First-principles data

Task: estimate the PBEsol result for the (11$\bar{2}$0) 15R-zinc sulphide surface (7.7 Å film).
Answer: electron affinity 3.70 eV
As measured, ZnS (zincblende, F-43m) has an electron affinity of 3.9 eV.

Task: estimate the PBE+D3(BJ) result for WMoSe3S in P3m1.
Answer: bulk modulus 59 GPa